Zr–O bond cleavage in Zr(OH)$_{3}$-OZr(OH)$_{3}$ (a cluster model of ZrO$_{2}$) by F⁻ in aqueous solution, 1 M etchant, 6 more waters treated explicitly, bond from the metal to the incoming group forms first by ωB97M-V/C-PCM//B3LYP-D4 (remark: this method missed its lab check; the change with temperature is unreliable; the metal has fewer neighbors than in many solids, so may react far more easily than its film; the metal may hold too few waters; ωB97M-V's barriers on metals are below measured ones; forms with a further bridge, which can be much lower, were left out) → log10 of the reaction rate per bond in 1/s from the Eyring equation at 80 °C with 1 M etchant 4.8
Be on Ti's site in amorphous TiSi, mean over sites by RPBE on r²SCAN geometries (remark: not checked against measurements; a learned potential made the glass) → substitution energy with bulk Be and bulk Ti as reference states 1.68 eV
m-WO$_{3}$(001) (clean), reaction InMe3 → InMe2* + Me* (dissociative adsorption), in-plane supercell area 1.08 nm² by r²SCAN+rVV10 (remark: this method missed its lab check on barriers; a higher saddle may lie on the way; a lower path may exist; the saddle covers only a later part of the step; the saddle covers only part of the step) → reverse barrier height E$_{b}$,rev 0.01 eV
4H-SiC, substitutional Re impurity at the Si site ($\mathrm{Re_{Si}}$), polytype 4H, Si h-site, defect charge +1, spin 2S = 2, no carrier-phonon scattering, N$_{def}$ = 1×10²⁰ cm⁻³, orientational average by PBEsol (partly with r²SCAN force constants) + T-matrix and Boltzmann transport (remark: the same calculation in r2SCAN missed its lab check on dopants that give free carriers; the defect's scattering is probably a little low; leaves out scattering by the defect's spin or reorientation; from a small supercell, whose images affect the defect strongly) → relative decrease in lattice thermal conductivity κ$_{L}$ at 300 K 70 %, increase in thermal resistivity at 300 K 5.6 m K/kW
a-Ga-Zn-O (cation ratio Ga:Zn = 1:5), O atom (neighbours Ga at 1.87 Å (which has 4 O), Zn at 1.96 Å (4 O), Zn at 2.02 Å (3 O), Zn at 2.26 Å (4 O); 2.62 Å from the defect) at an O vacancy (charge 0; the missing O was bonded to 1 Ga and 2 Zn; nearest metals Ga at 1.5 Å, Zn at 1.5 Å, Zn at 1.8 Å, Ga at 3.1 Å and Zn at 3.2 Å) by r2SCAN meta-GGA (remark: such values missed their lab check; a learned potential made the glass) → ¹⁷O NMR quadrupolar coupling parameter C_Q 3.26 MHz, EFG asymmetry parameter η 0.20
HfSiO4 (I41/amd), interstitial Mn, in the lowest form on its migration path by DFT (PBEsol) (remark: the supercell may bias an open shell's anisotropy; not checked against measurements) → P$_{min}$ (q = +3, E$_{F}$ at VBM), lowest principal value of the elastic dipole tensor P$_{ij}$ (P > 0 for expansion) 11.1 eV, intermediate principal component of the defect elastic dipole in charge state +3, Fermi energy at the valence-band maximum, positive for a defect that expands the host 13.9 eV, P$_{1}$ in the +3 charge state for E$_{F}$ = E$_{v}$ (elastic dipole principal values ordered P$_{1}$ ≥ P$_{2}$ ≥ P$_{3}$, positive for dilatation of the crystal) 20.3 eV
NH$_{2}$* + O* → NH* + OH* on Al-terminated NiAl(100) by RPBE//rev-vdW-DF2 → E$_{act}$ vs. separately adsorbed reactants 1.38 eV
XeF$_{2}$ on hydroxylated wurtzite-phase ZnO(0001) carrying 5.6 μ-OH groups per nm², undissociated, 0.92 molecules/nm² by HSE06-D3//r²SCAN+rVV10 (remark: not checked against measurements; the slab has an unscreened polarization field; at best metastable, as a reacted form is lower in r2SCAN+rVV10) → adsorbate binding energy E$_{b}$ (more negative = stronger binding) -0.44 eV
CHOH adsorbed on Rh(111) precovered with 2.5 Me-amd per nm², 1.57 nm² cell, Me-amd: N,N'-dimethylacetamidinate by rev-vdW-DF2 → q$_{Bader}$(ads) -0.20 e, adsorption-induced work function change 0.08 eV, largest harmonic frequency of the adsorbed species 3256 1/cm
reaction Ir(hfac)(CO)2(g) + 1/4 CH3OH(g) → Ir(s) + Hhfac(g) + 9/4 CO(g), Hhfac: hexafluoroacetylacetone (enol), hfac: hexafluoroacetylacetonate by ωB97M-V with measured sublimation enthalpies (remark: this method missed its lab check) → Δ$_{r}$H(298 K) 0.71 eV
clean anatase TiO$_{2}$(101) surface, ordered monolayer of the carboxylic acid C12H22O2 (R-COOH → RCOO* + H*, R = undec-10-enyl, H* on a surface anion), molecular coverage 5.17 nm⁻², 2 per periodic cell by r²SCAN+rVV10 on rev-vdW-DF2 geometries (remark: this kind of calculation missed its lab check; such changes were mostly too negative) → work function change upon coating (vacuum level shift, no band bending) -0.33 eV
the reaction SiHCl3* → SiHCl2* + Cl* on Si-terminated PtSi(011) (axes b < a < c) precovered with 5.1 F per nm², 1.58 nm² cell by harmonic transition-state theory on r²SCAN+rVV10//rev-vdW-DF2 (remark: the same calculation in rev-vdW-DF2 missed its lab check on clean surfaces' barriers) → log10 of the forward rate constant in s⁻¹ at 200 °C -7.5, log10 of the forward rate constant in s⁻¹ at 300 °C -4.1, log10 of the forward rate constant in s⁻¹ at 400 °C -1.8, log10 of the reactive sticking coefficient at 300 °C, neglecting site blocking by the layer -16.9
a-In-Zn-O (cation ratio In:Zn = 1:5), Zn atom (neighbours O at 1.97, 1.97, 1.99 and 2.04 Å; nearest metal Zn at 2.93 Å; 4.66 Å from the defect) at an O vacancy with one H 2.1 Å away (charge 0; as H on metal; the missing O was bonded to 4 Zn; the metals nearest to the vacant site are Zn at 1.9 Å, Zn at 2.0 Å, Zn at 2.1 Å, Zn at 2.4 Å and Zn at 2.7 Å) by r2SCAN meta-GGA (remark: not checked against measurements; a learned potential made the glass; it may ionize in a larger cell; the isotropic part lacks core polarization; this form is never the stable one in HSE06) → isotropic ⁶⁷Zn hyperfine coupling constant 18.1 MHz, ⁶⁷Zn hyperfine principal value (smallest in magnitude) 17.7 MHz, ⁶⁷Zn hyperfine tensor eigenvalue of second-largest magnitude 17.8 MHz, largest-magnitude principal value of the ⁶⁷Zn hyperfine tensor 18.7 MHz
an O vacancy with added 2 F near the interface of amorphous HfO2 on amorphous InGaZnO4, 2.0 Å into the amorphous InGaZnO4 from interface 2 by r2SCAN meta-GGA (remark: one site in one model; a nearby site is lower; a lower state of another sort isn't counted; a lower structure may be missing; the defect moves or rebonds away from this site; not checked against measurements) → energy released on binding 2 free F atoms at constant charge +2 6.96 eV, energy released on binding 2 free F atoms, for E$_{F}$ = E$_{VBM}$ of amorphous InGaZnO$_{4}$ 6.96 eV, binding energy against dissociation into 2 free F atoms (positive = bound), at E$_{F}$ = E$_{V}$ + E$_{g}$/2 of amorphous InGaZnO$_{4}$ 6.96 eV
Pt(MeCp)Me3 adsorbed on bare GaN(10-10), undissociated, 1.01 molecules/nm² by RPBE-D3//r²SCAN+rVV10 (remark: not checked against measurements; partly dissociated, with a bond stretched by over 18%; at best metastable, as a reacted form is lower in r2SCAN+rVV10) → adsorbate binding energy E$_{b}$ (more negative = stronger binding) -1.63 eV
cleavage of the Si–O bond in the Zr silicate model cluster SiF$_{3}$-OZr(OH)$_{3}$ by aqueous HF$_{2}$⁻, 1 M etchant, 3 more waters treated explicitly, associative channel by PBE0-D3(BJ)/SMD//B3LYP-D4 (remark: this method missed its lab check; includes the metal's uptake of water; the metal may hold too few waters; forms with a further bridge, which can be much lower, were left out) → G$_{rel}$ of the reactant complex (RC) at 25 °C, with the infinitely separated reactants set to zero -24.6 kJ mol⁻¹, activation free energy from the separated reactants to the first transition state (Si–F bond formation) at 25 °C -14.7 kJ mol⁻¹, ΔG(INT1, adduct) at 25 °C relative to separated reactants -50.1 kJ mol⁻¹, Gibbs free energy of the second transition state (H transfer) relative to the separated reactants at 25 °C -21.5 kJ mol⁻¹, Gibbs energy ΔG of the 2nd intermediate (addition complex) relative to the infinitely separated reactants at 25 °C -32.4 kJ mol⁻¹, G$_{rel}$ of the 3rd TS (Si-F bond-forming step, T = 25 °C, zero at separated reactants) -10.1 kJ mol⁻¹
reaction Ni(acac)2(g) + 21/5 chd(g) → Ni(s) + 21/5 C6H6(g) + 3 C2H4(g) + 4 CO(g) + 26/5 H2(g), acac: acetylacetonate, chd: 1,3-cyclohexadiene by ωB97M-V with measured sublimation enthalpies (remark: this method missed its lab check) → Δ$_{r}$H(298 K) 3.72 eV
amorphous mixed oxide of indium, gallium and zinc in the atomic proportions 2:1:2, In atom (neighbours O at 2.03, 2.06, 2.11, 2.24 and 2.46 Å; nearest metal Zn at 3.08 Å), quenched structure 6, no defects by HSE06 ΔSCF on r²SCAN geometries (remark: not checked against measurements; a learned potential made the glass) → E$_{B}$(In 3d) − ⟨E$_{B}$(In 3d, defect-free film)⟩ 0.23 eV
WO$_{2}$Cl$_{2}$ adsorbed on Si-terminated tetragonal WSi$_{2}$(112) precovered with 4.8 CH$_{3}$ per nm², slab cell with a surface area of 1.24 nm² by r²SCAN+rVV10//rev-vdW-DF2 (remark: a rough estimate, and no saddle) → barrier to passage of the molecule through the surface layer, measured from the gas phase 0.37 eV
ordered Hf$_{0.5}$Zr$_{0.5}$O$_{2}$ (P-1), substitutional Pd impurity at the Hf site ($\mathrm{Pd_{Hf}}$), chemically ordered alloy by r²SCAN with HSE06 band edges (remark: less sure for a partly filled d or f shell; a charge may not be stable; the host's gap may be too narrow) → acceptor level (0/-1) above E$_{v}$ 2.44 eV, acceptor level (0/-1) below E$_{c}$ 2.94 eV, double acceptor level (-1/-2) above E$_{v}$ 2.54 eV, double acceptor level (-1/-2) below E$_{c}$ 2.84 eV
isolated Co adatom on Ta(110) with 25% Pb in the top layer by transition-state theory on RPBE with r²SCAN+rVV10's prefactor (remark: not checked against measurements; the adatom is metastable, as it's lower once it enters or rearranges the surface; functionals disagree on its spin; the added element's arrangement is assumed) → per-path rate constant for hopping in the lowest-barrier direction at 25 °C 3e-11 s⁻¹, per-path rate constant for hopping in the lowest-barrier direction at 100 °C 1.3e-06 s⁻¹, per-path rate constant for hopping in the lowest-barrier direction at 250 °C 0.26 s⁻¹, per-path rate constant for hopping in the lowest-barrier direction at 400 °C 230 s⁻¹
the product complex of the gas-phase protolysis Rh(CH2CHCH2)(CO)2 + CH3CH2OH → Rh(CH3CH2O)(CO)2 + CH3CHCH2, singlet by PW6B95-D3(BJ)//ωB97X-D3(BJ) (remark: not checked against measurements) → ΔH_298 with respect to the isolated reactants 7.7 kJ mol⁻¹
shorted metal-ferroelectric-metal structure of Pca2_1 ZrO$_{2}$(001) with O-terminated IrO$_{2}$(100) as top and bottom electrodes, 8 cation planes thick, rutile IrO2 strained to fit the film, single domain, polarization counted from cubic fluorite, polarized from bottom to top, with one O moved from the film's outermost layer into the electrode at the bottom interface, one per 80 Å², neutral cell, planes counted from the interface that the polarization points away from by r²SCAN+rVV10 (remark: not checked against measurements; an electrode reconstructed; the film didn't stay uniform, so its phase and any polarization are only the starting ones) → average Bader charge of the cations in cation plane 7 2.67 e, average Bader charge of the cations in cation plane 8 2.65 e
wurtzite-structure GaN containing 4.17 at.% strontium and 4.17 at.% zirconium relative to total cations, zero external stress, single Ga$_{44}$Sr$_{2}$Zr$_{2}$N$_{48}$ SQS cell, concerted ferroelectric switching via layered hexagonal geometry by r²SCAN+rVV10 (remark: this method missed its lab check; real films switch at far lower fields) → forward intrinsic coercive field (maximum-slope estimate from the switching path) 36.8 MV/cm, intrinsic switching field from the maximum slope of the energy path, backward 35.6 MV/cm
2H-MoS2 (P63/mmc), N on S's site next to N on S's site, 2H polytype, at the measured lattice, charge 0, D3h symmetry, local vibrational mode: the 3rd highest of 4, 2-fold degenerate by r2SCAN meta-GGA (remark: the structure may be metastable in r2SCAN) → proportion of the vibrational mode's kinetic energy carried by the other atom of the defect's N pair 0.49, mode kinetic energy fraction on one of the two defect N atoms 0.48
(101) face of α-cristobalite (SiO$_{2}$) bearing 4.9 single silanols (≡Si–OH) per square nanometre, reaction O-Ga(NMe2)2* + H2O → O-Ga(NMe2)(OH)* + HNMe2 (co-reactant's ligand exchange; following O-H* + Ga(NMe2)3 → O-Ga(NMe2)2* + HNMe2; the grafted Ga is bonded to one O and one OH of the surface), A$_{cell}$ = 1.63 nm² by r²SCAN+rVV10 (remark: not checked against measurements) → binding energy of the reactant to the surface (negative if bound) -0.96 eV, reaction energy after byproduct desorption, relative to the separated reactants -0.16 eV, energy of the separated products relative to the separated reactants for the best site identified -0.24 eV, reaction energy ΔE$_{r}$ before product desorption, referenced to the separated reactants -1.42 eV, desorption energy of the gas-phase product 1.26 eV
the gas-phase reaction Hf(CH3O)(MeCp)2(CH3) + cyclo[OSiH2OSiH2OSiH2] → Hf(OSiH2OSiH2OSiH2OCH3)(MeCp)2(CH3), second reactant: a molecular model of a siloxane ring of three Si; surface modeled: silica by transition-state theory with Eckart tunneling on r²SCAN-D4//ωB97X-D3(BJ) (remark: not checked against measurements; overstated, as the saddle lies below the reactants) → log10(k$_{∞}$/cm³ molecule⁻¹ s⁻¹) at 100 °C -19.9, log10(k$_{∞}$/cm³ molecule⁻¹ s⁻¹) at 200 °C -19.4, log10(k$_{∞}$/cm³ molecule⁻¹ s⁻¹) at 300 °C -19.0, log10(k$_{∞}$/cm³ molecule⁻¹ s⁻¹) at 400 °C -18.7
bare monoclinic ZrO$_{2}$(-111) substrate, ordered monolayer of the amine C6H7N (R-NH2 → RNH2*, R = phenyl), molecular coverage 4.51 nm⁻², 2 per periodic cell by optB88-vdW on rev-vdW-DF2 geometries (remark: this kind of calculation missed its lab check; such changes were mostly too negative) → work function change upon coating (vacuum level shift, no band bending) -1.63 eV
InAs, substitutional Pb impurity at the In site ($\mathrm{Pb_{In}}$), BTE-RTA, T = 300 K, q = +1, n$_{def}$ = 1e20 cm⁻³, carrier-phonon scattering not included by r²SCAN + T-matrix and Boltzmann transport (remark: this method missed its lab check on dopants that give free carriers; the defect's scattering is probably a little low; the host's gap nearly or wholly closes in this functional) → phonon frequency at 50% cumulative lattice thermal conductivity 0.97 THz, MFP at the 50% point of the phonon thermal conductivity accumulation function 350 nm
Si-N bond breaking by H2O (H$_{2}$SO$_{4}$-assisted, aqueous, Si3N4 cluster model Si(OH)$_{3}$-NH$_{2}$), associative mechanism, 3 additional explicit waters, preformed etchant complex at 1 mol/L by LC-ωPBE-D3(BJ)/SMD//B3LYP-D4 (remark: this method missed its lab check) → G$_{rel}$ of the reactant complex (RC) at 25 °C, with the infinitely separated reactants set to zero -24.4 kJ mol⁻¹
amorphous Ga-Zn oxide (Ga:Zn = 1:1), O atom (bonded to 2 Ga and 1 Zn; 1.61 Å from the defect) at interstitial H (charge +1; as a hydroxyl; nearest metals Ga at 2.3 Å, Zn at 2.4 Å, Zn at 2.5 Å, Ga at 2.7 Å and Ga at 2.8 Å) by HSE06 on r²SCAN geometries (remark: such values missed their lab check; a learned potential made the glass) → ¹⁷O NMR quadrupolar coupling parameter C_Q 3.06 MHz
orthorhombic Hf0.5Zr0.5O2 between W(001) electrodes with 6.0 more O per nm², O atom (bonded to 3 W at 2.08 to 2.29 Å and 1 Zr at 2.22 Å; 1.4 Å from the defect's centre; 0.3 Å outside the electrode's outer plane that the polarization points towards) at a W vacancy (in the electrode's outer plane that the polarization points towards) in a stack by r²SCAN ΔSCF (remark: atoms' shifts narrowly missed their lab check; one small model of the interface; the stack has a lower, rebuilt form; includes a wider rearrangement of the stack; atoms move off their sites; the oxide's binding energies are probably too high) → O 1s core-electron binding energy (CEBE) from the Fermi level, with one-line calibration to experiment 530.37 eV